Task: estimate the PBEsol on HSE06 geometries result for chromium replacing germanium in rutile GeO₂ (charge -1, spin 3/2, about D2h symmetry, nucleus: Ge with 6 O at 1.84 to 1.92 Å, 3.43 Å from the atom with the most spin, mean of 4 alike) (remark: the isotropic part lacks core polarization).
Answer: ⁷³Ge Fermi contact hyperfine interaction -2.23 MHz and anisotropic ⁷³Ge hyperfine coupling constant b (A∥ = a + 2b) -0.10 MHz